According to rev-vdW-DF2, a single Sb-for-Si substitution 0.6 Å under the mixed Co–Si termination of CoSi(100) (off-site relaxation of Sb) has a height h of Sb above the top atoms of the bare surface of 1.00 Å, a displacement Δr of Sb from its nominal lattice site of 1.65 Å, a minimum Sb–Co interatomic distance of 2.43 Å, a minimum Sb–Si interatomic distance of 2.85 Å, a Bader net atomic charge Q(Sb) of 0.18 e and a largest atomic displacement in the host lattice of 0.07 Å.
At the rev-vdW-DF2 level, Sb in place of one N atom 4.3 Å below the TiN(100) surface (remark: run without spin, though it may be magnetic) shows a height h of Sb above the top atoms of the bare surface of -4.20 Å, a displacement Δr of Sb from its nominal lattice site of 0.09 Å, a minimum Sb–Ti interatomic distance of 2.37 Å, a Bader net atomic charge Q(Sb) of -0.67 e and a largest atomic displacement in the host lattice of 0.44 Å.
At the rev-vdW-DF2 level, the NbSi₂(101̄2) slab with one Sb atom substituted at the Nb site 4.1 Å below its Si-terminated surface (remark: metastable, as a structure with a displaced host atom lies lower) shows a height h of Sb above the top atoms of the bare surface of -3.89 Å, a displacement Δr of Sb from its nominal lattice site of 0.37 Å, a minimum Sb–Si interatomic distance of 2.70 Å, a minimum Sb–Nb interatomic distance of 2.93 Å, a Bader net atomic charge Q(Sb) of 0.07 e and a largest atomic displacement in the host lattice of 0.44 Å.
At the rev-vdW-DF2 level, Sb in place of one Al atom 2.2 Å below the Al/Rh-terminated RhAl(110) surface shows a height h of Sb above the top atoms of the bare surface of -2.11 Å, a displacement Δr of Sb from its nominal lattice site of 0.08 Å, a minimum Sb–Rh interatomic distance of 2.54 Å, a minimum Sb–Al interatomic distance of 3.04 Å, a Bader net atomic charge Q(Sb) of 0.65 e and a largest atomic displacement in the host lattice of 0.21 Å.